{"formula": "RhSi (rhodium silicide)", "sg": "No. 62", "case": "Pt_Rh center", "xc": "DFT-r2SCAN", "remark": "not checked against measurements", "heat of solution of platinum (references: bulk Pt and bulk Rh) [eV]": 0.15}
{"formula": "2H-molybdenum ditelluride", "sg": "No. 194", "case": "Rh_Mo center", "xc": "DD-RSH-CAM", "remark": "unreliable, as a larger cell changes the relaxation energy greatly", "reorganisation energy λ for hole capture by a centre of charge -1 [eV]": 0.13, "mean phonon energy ħω for hole capture at q = -1 [meV]": 14}
{"formula": "H/Si(110) (H-capped everywhere but the reacting site)", "case": "band of the scissor of SiH2 bonded to two Si (one mode per cell) at the reacting site before the step Si2H5* → SiH* + SiH4(g) (at two bonded surface atoms (Si-Si2H5 and Si-H)), 1.3 nm² cell", "xc": "r2SCAN+rVV10", "remark": "not checked against measurements", "IR intensity per cell with the field normal to the surface [km/mol]": 6.0}
{"formula": "RuAl (ruthenium aluminide)", "sg": "No. 221", "case": "In_Ru center, rich limits set by the pure elements or spontaneous vacancies, ignoring other compounds", "xc": "PBEsol on r2SCAN geometries", "remark": "not checked against measurements", "defect formation energy of dissolved In, Ru-rich chemical potentials, bulk In reference [eV]": 1.07, "defect formation energy of dissolved In, Al-rich chemical potentials, bulk In reference [eV]": -0.18}
{"formula": "bare GaSb(110)", "case": "etch step (*Br)(*SbH)GaBr2 → the surface without it + GaBr3(g) (GaBr3 leaving; once the site has reacted with 3 HBr), 1.58 nm² cell", "xc": "ωB97M-V//r2SCAN+rVV10", "remark": "not checked against measurements", "net reaction energy after product desorption [eV]": 1.50}
{"formula": "gaseous InCl2(OMe)", "case": "name: dichloro(methoxo)indium", "xc": "binary-encounter-Bethe (BEB) theory on G0W0 levels//ωB97X-D3(BJ)", "remark": "not checked against measurements", "Maxwellian-averaged ionization rate coefficient at an electron temperature of 2 eV [m³/s]": 2.6e-16, "Maxwellian-averaged ionization rate coefficient at an electron temperature of 3 eV [m³/s]": 2.5e-15, "Maxwellian-averaged ionization rate coefficient at an electron temperature of 5 eV [m³/s]": 1.8e-14, "Maxwellian-averaged ionization rate coefficient at an electron temperature of 10 eV [m³/s]": 1e-13}
{"formula": "RhAl (rhodium aluminide)", "sg": "No. 221", "case": "P_i diffusion", "xc": "RPBE on rescaled r2SCAN geometries", "remark": "not checked against measurements; the small cell strains the interstitial, raising its energy; the small cell strains the saddle, raising its energy", "activation barrier for 3D migration neglecting zero-point vibrational energy [eV]": 0.55, "activation energy for three-dimensional migration including r2SCAN zero-point energy [eV]": 0.53}
{"formula": "α-quartz SiO2", "sg": "P3221", "case": "B on Si's site next to P on Si's site, net spin 1 μB at charge -1 and 0 μB at charge -2, in a metastable form at charge -1", "xc": "DD-r2SCAN", "remark": "one charge is never the lowest (negative U); the pair isn't bound at some charges; such values missed their lab check", "reorganisation energy λ for q = -1, starting at the q = -2 equilibrium geometry [eV]": 3.29, "reorganisation energy λ for q = -2, starting at the q = -1 equilibrium geometry [eV]": 3.05}